Q: What does r²SCAN give for the hexagonal Ag₃Cu(112̄0) surface (P6̄m2) (7.0 Å thick film) (remark: doubtful: the cells may differ in a second way, such as a distortion that only some of them made, so their differences needn't come from the stated change)?
A: The DOS within ~0.2 eV of E_F is 0.300 states/eV per atom.

Task: estimate the HSE result for the monoclinic Ge₅S₂SeTe₂(010) surface (Cm) (5.9 Å thick film).
Answer: theoretical minimum direct band gap 0.823 eV

Task: estimate the r2SCAN+D3(BJ) result for a sheet of VOCl (Pmmn) (1 layer).
Answer: energy of cleavage 0.25 J m-2

Q: What does r²SCAN give for a Co substitutional on Mn in a sheet of Ca₂MnI₆ (1 out of 4)?
A: The theoretical widest DOS gap near the Fermi level E_F is 1.539 eV and the theoretical HOMO-LUMO energy gap ΔE_HL is 1.539 eV.